Relaxed structures from a DFT study of Nb on Si's site at the C core of the 30° Shockley partial in SiC (F-43m)

They can include metastable forms and reference structures, such as a clean host or a free molecule. Learned potentials proposed many of the starting structures, and made any amorphous part.

The defect in the dipole's cell (C288NbSi287, charge -1), relaxed in r2SCAN:
576
Lattice="16.4965 -15.1155 0.7512 15.6266 15.1155 -0.6638 0 0 12.3218" pbc="T T T"
C 9.614 7.242 -0.274
Si 20.34 5.347 -0.168
C 20.322 7.227 -0.173
Si 11.406 7.859 -0.19
Si 22.092 7.861 -0.228
C 11.425 9.753 -0.17
C 16.858 2.197 -0.054
Si 13.285 2.823 -0.085
Si 18.619 2.83 -0.08
C 13.229 4.71 -0.142
C 18.574 4.715 -0.126
Si 15.006 5.337 -0.122
C 14.988 7.224 -0.134
Si 16.767 7.849 -0.13
C 16.77 9.735 -0.105
Si 13.218 10.371 -0.109
Si 18.546 10.359 -0.123
C 18.564 12.242 -0.07
Si 16.939 0.31 0.034
C 13.266 12.263 -0.038
Si 15.064 12.897 -0.019
C 9.987 -0.385 0.136
C 15.179 -0.321 0.056
Si 11.678 0.294 0.054
C 13.504 -2.839 0.173
Si 9.999 -2.264 0.239
Si 20.631 -2.186 0.179
C 22.517 -5.328 0.316
C 24.32 -2.758 0.333
Si 8.252 -4.811 0.369
Si 24.311 -4.679 0.386
C 8.272 -2.987 0.363
C 6.463 -5.39 0.454
Si 4.7 -2.245 0.557
Si 26.146 -2.174 0.651
C 4.722 -0.358 0.674
Si 3.035 0.31 0.747
C 31.678 -0.323 0.843
Si 29.923 0.316 0.895
C 3.189 2.205 0.919
C 26.301 -0.285 0.952
Si 4.987 2.824 0.969
C 5.091 4.714 1.048
Si 26.52 2.895 1.135
C 26.543 4.766 1.168
Si 6.912 5.332 1.185
Si 8.706 7.874 1.24
C 7.379 -0.492 1.275
C 24.75 2.348 1.255
C 10.532 4.697 1.329
Si 22.994 5.388 1.286
C 22.983 7.256 1.295
Si 10.622 2.8 1.425
Si 21.271 2.845 1.4
C 15.907 4.711 1.426
C 21.236 4.729 1.363
Si 12.319 5.333 1.382
Si 17.68 5.338 1.415
C 12.306 7.226 1.364
C 17.659 7.223 1.406
Si 19.433 7.849 1.378
Si 14.093 7.85 1.404
C 14.105 9.742 1.431
C 19.431 9.73 1.399
Si 15.89 10.367 1.446
C 23.086 -0.309 1.49
C 8.922 2.066 1.472
C 14.191 2.194 1.48
C 19.517 2.205 1.464
Si 15.959 2.824 1.476
C 15.93 12.258 1.509
Si 17.715 12.891 1.498
C 12.534 -0.33 1.632
C 17.847 -0.318 1.585
Si 9.045 0.221 1.632
Si 14.289 0.307 1.59
Si 19.601 0.319 1.551
Si 24.725 0.528 1.591
C 14.394 -12.903 1.691
Si 16.175 -12.272 1.67
C 16.227 -10.383 1.729
Si 18.014 -9.754 1.738
Si 16.222 -4.719 1.741
C 16.175 -2.835 1.693
Si 12.616 -2.214 1.716
Si 17.945 -2.204 1.686
Si 12.689 -9.737 1.779
C 12.691 -7.858 1.799
C 18.03 -7.865 1.764
Si 14.466 -7.231 1.767
Si 19.819 -7.237 1.798
C 14.448 -5.349 1.757
C 19.811 -5.346 1.781
Si 10.893 -4.739 1.822
Si 21.598 -4.71 1.829
C 10.861 -2.862 1.792
C 21.556 -2.821 1.764
Si 7.362 -2.303 1.849
Si 23.333 -2.159 1.785
C 23.405 -7.869 1.924
Si 9.135 -7.246 1.897
C 9.124 -5.377 1.911
C 25.218 -5.328 1.963
Si 5.578 -4.766 2.012
C 5.592 -2.896 2.042
Si 27.024 -4.727 2.11
Si 5.8 0.268 2.113
C 27.063 -2.833 2.187
Si 28.88 -2.217 2.261
C 2.18 -0.33 2.279
Si 0.434 0.314 2.327
C 29.026 -0.322 2.414
Si 27.292 0.324 2.502
C 6.004 2.152 2.464
C 27.374 2.225 2.645
Si 25.659 5.386 2.731
Si 7.855 2.741 2.808
Si 23.888 2.948 2.824
C 7.823 4.66 2.763
C 23.876 4.801 2.814
Si 9.613 5.319 2.839
C 9.608 7.227 2.806
C 22.163 2.226 2.939
C 13.227 4.706 2.94
Si 20.342 5.349 2.912
C 14.989 7.224 2.947
C 20.324 7.23 2.907
Si 11.402 7.854 2.89
Si 22.095 7.866 2.853
C 11.419 9.751 2.911
Si 22.221 0.333 3.04
C 11.527 2.176 3
C 16.861 2.197 3.027
Si 13.291 2.817 3.008
Si 18.621 2.831 3
C 18.576 4.716 2.954
Si 15.006 5.336 2.959
Si 16.769 7.851 2.951
C 16.778 9.741 2.975
Si 13.213 10.37 2.973
Si 18.558 10.366 2.957
C 13.257 12.263 3.045
C 18.6 12.258 3.007
C 15.197 -0.322 3.135
C 20.486 -0.309 3.118
Si 16.948 0.311 3.113
Si 15.053 12.896 3.063
C 17.042 -12.905 3.203
Si 18.832 -12.273 3.216
Si 15.275 -2.206 3.222
Si 11.607 0.294 3.155
Si 13.523 -12.266 3.251
C 13.564 -10.377 3.303
C 18.899 -10.384 3.28
Si 20.697 -9.758 3.332
Si 15.343 -9.748 3.279
C 15.353 -7.862 3.302
Si 17.134 -7.233 3.301
C 11.788 -5.362 3.347
C 17.121 -5.348 3.289
Si 13.555 -4.724 3.299
Si 18.901 -4.718 3.304
C 13.515 -2.844 3.254
C 18.855 -2.832 3.25
Si 9.958 -2.238 3.335
Si 20.628 -2.193 3.265
C 9.819 -0.377 3.256
C 10.031 -7.865 3.411
C 20.717 -7.863 3.353
Si 11.803 -7.236 3.352
Si 22.511 -7.229 3.432
C 22.519 -5.323 3.399
C 24.33 -2.748 3.41
C 6.456 -5.376 3.537
Si 8.219 -4.737 3.457
Si 24.314 -4.676 3.466
C 8.183 -2.821 3.46
Si 4.768 -2.243 3.625
Si 26.175 -2.186 3.729
C 4.948 -0.348 3.714
Si 3.145 0.303 3.803
C 31.648 -0.324 3.929
C 26.417 -0.317 4.045
Si 29.9 0.317 3.986
Si 24.771 0.527 3.955
C 3.262 2.199 3.976
Si 5.079 2.817 4.03
C 5.106 4.711 4.12
Si 26.533 2.902 4.22
C 26.548 4.771 4.25
C 24.778 2.342 4.341
Si 6.912 5.319 4.26
Si 8.708 7.871 4.318
C 8.764 2.118 4.45
C 10.522 4.689 4.413
C 21.234 4.73 4.444
Si 22.992 5.39 4.373
C 12.302 7.221 4.444
C 22.983 7.257 4.376
C 19.514 2.206 4.545
Si 10.569 2.791 4.487
Si 21.267 2.846 4.483
C 15.908 4.71 4.507
Si 12.315 5.326 4.463
Si 17.68 5.338 4.495
C 17.658 7.223 4.487
Si 14.092 7.847 4.484
Si 19.432 7.848 4.459
C 14.105 9.74 4.509
C 19.428 9.728 4.483
Si 15.891 10.367 4.524
C 23.196 -0.272 4.595
Si 19.59 0.32 4.641
C 14.199 2.193 4.564
Si 15.963 2.824 4.558
C 15.933 12.258 4.582
Si 17.72 12.895 4.567
C 12.544 -0.335 4.686
C 17.84 -0.319 4.67
Si 14.295 0.306 4.656
C 14.386 -12.903 4.773
Si 16.169 -12.269 4.752
C 16.224 -10.38 4.81
Si 18.012 -9.748 4.819
C 18.029 -7.86 4.844
Si 14.466 -7.23 4.849
C 14.447 -5.348 4.84
Si 16.222 -4.719 4.823
C 16.174 -2.835 4.776
C 21.572 -2.807 4.844
Si 12.618 -2.218 4.786
Si 17.943 -2.204 4.769
Si 8.942 0.252 4.844
Si 12.691 -9.734 4.861
C 12.692 -7.856 4.882
Si 19.819 -7.233 4.879
C 19.814 -5.34 4.862
Si 10.894 -4.745 4.892
Si 21.603 -4.701 4.91
C 10.865 -2.87 4.853
Si 23.361 -2.141 4.873
C 23.415 -7.885 4.994
Si 9.136 -7.25 4.96
C 9.127 -5.384 4.96
C 25.217 -5.331 5.044
Si 5.573 -4.769 5.103
Si 7.339 -2.297 5.109
Si 27.021 -4.729 5.196
C 5.577 -2.901 5.152
C 27.058 -2.835 5.28
Si 28.872 -2.212 5.349
C 2.198 -0.324 5.317
Si 0.445 0.315 5.379
Si 5.723 0.291 5.366
C 29 -0.317 5.516
Si 27.245 0.336 5.602
C 5.956 2.179 5.589
C 7.342 -0.491 5.69
C 27.371 2.23 5.73
C 7.808 4.672 5.844
Si 25.654 5.388 5.812
Si 7.8 2.761 5.884
Si 23.893 2.906 5.893
C 23.88 4.779 5.89
Si 9.607 5.321 5.922
C 9.608 7.228 5.887
Si 22.092 7.86 5.933
C 22.16 2.227 6.015
C 13.226 4.709 6.02
C 18.575 4.715 6.035
Si 15.006 5.336 6.039
Si 20.341 5.347 5.993
C 14.987 7.224 6.027
C 20.323 7.226 5.988
Si 16.766 7.849 6.031
Si 11.403 7.852 5.971
C 11.422 9.747 5.991
Si 18.547 10.361 6.037
Si 22.255 0.344 6.102
C 11.507 2.181 6.06
C 16.862 2.196 6.109
Si 13.28 2.823 6.078
Si 18.621 2.83 6.081
C 16.771 9.736 6.056
Si 13.217 10.369 6.052
C 18.567 12.246 6.089
C 13.265 12.261 6.122
Si 15.063 12.896 6.14
C 15.182 -0.322 6.219
C 20.503 -0.302 6.182
Si 11.675 0.296 6.217
Si 16.941 0.31 6.196
C 17.057 -12.905 6.269
Si 13.519 -12.266 6.334
Si 18.856 -12.274 6.277
C 13.507 -2.841 6.337
C 18.858 -2.83 6.329
Si 15.27 -2.206 6.304
Si 20.631 -2.185 6.34
C 9.98 -0.368 6.297
C 13.564 -10.377 6.384
C 18.904 -10.384 6.351
Si 20.702 -9.764 6.406
Si 15.342 -9.747 6.36
C 15.354 -7.861 6.383
C 20.719 -7.868 6.43
Si 11.799 -7.233 6.434
Si 17.134 -7.231 6.381
C 11.78 -5.357 6.43
C 17.122 -5.346 6.37
Si 13.551 -4.722 6.381
Si 18.902 -4.715 6.384
Si 9.994 -2.256 6.403
C 10.023 -7.853 6.493
Si 22.513 -7.238 6.506
C 22.518 -5.331 6.476
Si 8.254 -4.815 6.532
Si 24.312 -4.681 6.547
C 8.275 -2.995 6.53
C 24.32 -2.76 6.493
C 6.464 -5.392 6.616
Si 4.705 -2.235 6.709
Si 26.145 -2.174 6.812
C 4.731 -0.337 6.816
Si 3.043 0.319 6.899
C 31.676 -0.323 7
C 26.301 -0.285 7.113
Si 29.922 0.316 7.053
C 3.227 2.211 7.063
Si 5.05 2.823 7.118
C 5.094 4.716 7.209
Si 26.519 2.894 7.296
C 26.543 4.766 7.33
Si 6.903 5.324 7.342
C 7.367 -0.501 7.43
C 24.749 2.348 7.416
Si 22.994 5.388 7.447
Si 8.707 7.872 7.401
C 8.784 2.146 7.494
C 10.527 4.7 7.491
C 21.236 4.73 7.525
Si 12.317 5.332 7.543
C 12.304 7.224 7.525
C 22.983 7.256 7.457
Si 19.433 7.849 7.539
C 14.191 2.193 7.638
C 19.518 2.206 7.626
Si 10.573 2.809 7.559
Si 15.959 2.823 7.636
Si 21.272 2.845 7.561
C 15.907 4.71 7.587
Si 17.68 5.338 7.576
C 17.658 7.223 7.567
Si 14.092 7.849 7.565
C 14.104 9.741 7.591
C 19.43 9.73 7.559
Si 15.89 10.367 7.607
C 17.848 -0.318 7.747
C 23.086 -0.308 7.65
Si 9.003 0.269 7.748
Si 19.602 0.32 7.712
C 15.929 12.258 7.668
Si 17.714 12.892 7.655
C 14.392 -12.903 7.848
Si 16.172 -12.271 7.823
Si 17.946 -2.204 7.848
C 12.533 -0.328 7.791
Si 14.288 0.307 7.751
Si 24.725 0.528 7.752
C 16.226 -10.381 7.887
Si 18.013 -9.75 7.895
Si 12.689 -9.737 7.94
C 18.029 -7.862 7.922
Si 14.466 -7.231 7.928
C 14.448 -5.349 7.919
C 19.81 -5.344 7.94
Si 16.223 -4.719 7.903
C 16.176 -2.835 7.855
C 21.555 -2.82 7.923
Si 12.617 -2.213 7.876
Si 23.333 -2.159 7.945
C 12.691 -7.859 7.96
Si 19.818 -7.235 7.957
Si 10.892 -4.738 7.983
Si 21.597 -4.708 7.987
C 10.86 -2.858 7.951
Si 7.359 -2.302 8.008
C 23.412 -7.882 8.075
Si 9.136 -7.246 8.06
C 9.125 -5.378 8.075
C 25.218 -5.33 8.124
Si 5.576 -4.765 8.17
C 5.588 -2.894 8.199
Si 27.024 -4.728 8.271
C 27.063 -2.834 8.347
Si 5.79 0.273 8.272
Si 28.88 -2.218 8.421
C 2.178 -0.329 8.429
Si 0.431 0.315 8.481
C 29.026 -0.323 8.574
Si 27.293 0.323 8.663
C 5.971 2.153 8.653
C 27.374 2.225 8.805
Si 7.802 2.762 8.941
C 7.81 4.672 8.917
Si 25.659 5.386 8.893
Si 23.888 2.948 8.985
C 23.876 4.801 8.976
Si 9.608 5.323 9.002
C 9.607 7.229 8.968
Si 22.094 7.868 9.013
C 11.505 2.184 9.134
C 22.164 2.226 9.101
C 13.225 4.708 9.1
C 18.576 4.716 9.115
Si 15.005 5.336 9.119
Si 20.343 5.35 9.072
C 14.989 7.224 9.107
C 20.324 7.231 9.068
Si 11.402 7.854 9.053
Si 16.768 7.851 9.111
C 16.776 9.74 9.136
C 11.419 9.752 9.072
Si 13.214 10.37 9.134
Si 18.556 10.364 9.117
Si 22.222 0.333 9.201
C 16.861 2.197 9.187
Si 13.28 2.819 9.155
Si 18.621 2.831 9.16
C 13.257 12.263 9.206
C 18.594 12.255 9.167
Si 15.053 12.896 9.223
C 17.037 -12.905 9.349
Si 18.824 -12.27 9.35
C 15.196 -0.323 9.295
C 20.487 -0.309 9.279
Si 11.598 0.303 9.305
Si 16.948 0.311 9.273
Si 13.523 -12.266 9.41
C 18.896 -10.38 9.433
Si 15.343 -9.748 9.439
C 13.516 -2.843 9.414
C 18.855 -2.832 9.411
Si 15.276 -2.206 9.383
Si 20.628 -2.193 9.425
C 9.802 -0.351 9.387
C 13.564 -10.377 9.463
Si 20.694 -9.755 9.488
C 15.354 -7.862 9.463
C 20.716 -7.86 9.508
Si 11.804 -7.236 9.513
Si 17.135 -7.233 9.462
C 11.789 -5.361 9.507
C 17.121 -5.348 9.451
Si 13.555 -4.724 9.46
Si 18.901 -4.717 9.465
Si 9.952 -2.225 9.484
C 10.032 -7.865 9.573
Si 22.51 -7.226 9.584
C 22.518 -5.322 9.552
Si 8.218 -4.732 9.619
Si 24.314 -4.675 9.625
C 8.18 -2.812 9.622
C 24.33 -2.748 9.569
C 6.456 -5.372 9.697
Si 4.759 -2.25 9.781
Si 26.175 -2.186 9.89
C 4.925 -0.362 9.864
Si 3.124 0.304 9.956
C 31.65 -0.323 10.087
Si 29.901 0.317 10.146
Si 24.771 0.527 10.116
C 3.203 2.2 10.113
C 26.418 -0.317 10.206
Si 5 2.814 10.157
C 5.094 4.713 10.275
Si 26.534 2.902 10.381
C 26.549 4.771 10.411
Si 6.904 5.342 10.41
C 8.818 2.117 10.542
C 24.78 2.342 10.502
Si 22.992 5.391 10.534
C 22.982 7.258 10.537
Si 8.706 7.876 10.48
Si 10.585 2.809 10.638
Si 21.267 2.846 10.644
C 10.526 4.701 10.572
C 21.234 4.731 10.605
Si 12.319 5.333 10.623
C 12.305 7.225 10.605
C 17.659 7.223 10.647
Si 14.093 7.849 10.645
Si 19.432 7.849 10.62
C 19.429 9.73 10.644
C 14.192 2.194 10.716
C 19.514 2.206 10.706
Si 15.96 2.824 10.715
C 15.907 4.711 10.667
Si 17.68 5.338 10.656
C 14.106 9.741 10.67
Si 15.891 10.367 10.685
C 15.932 12.258 10.743
Si 17.719 12.893 10.728
C 12.539 -0.331 10.838
C 17.84 -0.319 10.831
C 23.196 -0.272 10.756
Si 14.291 0.307 10.812
Si 19.59 0.319 10.802
C 14.386 -12.903 10.932
Si 16.169 -12.27 10.907
C 16.174 -2.836 10.937
Si 12.616 -2.216 10.942
Si 17.943 -2.204 10.93
C 16.224 -10.381 10.969
Si 12.693 -9.734 11.022
Si 18.011 -9.75 10.977
C 12.693 -7.856 11.043
C 18.03 -7.861 11.005
Si 14.467 -7.231 11.01
Si 19.82 -7.233 11.039
C 14.448 -5.349 11.001
C 19.815 -5.34 11.022
Si 10.894 -4.742 11.049
Si 16.223 -4.72 10.984
C 10.861 -2.865 11.004
C 21.573 -2.807 11.004
Si 23.362 -2.141 11.033
Si 8.959 0.242 11.004
C 23.405 -7.866 11.144
Si 9.136 -7.248 11.121
C 9.126 -5.381 11.12
Si 21.604 -4.702 11.069
C 25.217 -5.327 11.204
Si 5.574 -4.766 11.263
C 5.576 -2.894 11.313
Si 7.337 -2.282 11.269
Si 27.022 -4.727 11.357
C 27.058 -2.833 11.441
Si 28.873 -2.211 11.511
C 2.194 -0.325 11.48
Si 0.441 0.314 11.542
Si 5.659 0.26 11.518
C 29.002 -0.316 11.678
C 5.713 2.122 11.707
Si 27.247 0.336 11.763
C 7.328 -0.45 11.866
C 27.374 2.23 11.891
C 7.805 4.774 11.983
Si 25.655 5.389 11.972
Nb 7.684 2.65 12.146
Si 23.894 2.907 12.054
C 23.88 4.779 12.05
Si 9.607 5.334 12.08
C 11.516 2.181 12.218
C 22.16 2.227 12.176
C 20.503 -0.303 12.343
Si 22.255 0.344 12.263
C 17.046 -12.906 12.431
Si 18.837 -12.277 12.435
Si 13.522 -12.266 12.496
C 13.565 -10.378 12.545
C 18.9 -10.387 12.513
Si 15.344 -9.749 12.521
C 15.355 -7.863 12.544
Si 17.136 -7.233 12.543
C 17.123 -5.348 12.531
Si 13.55 -4.721 12.54
Si 18.903 -4.716 12.545
C 18.858 -2.831 12.49
Si 15.269 -2.205 12.464
Si 20.698 -9.763 12.564
C 20.718 -7.867 12.591
Si 11.799 -7.232 12.594
C 11.779 -5.355 12.588
C 10.023 -7.853 12.653
Si 22.511 -7.234 12.668
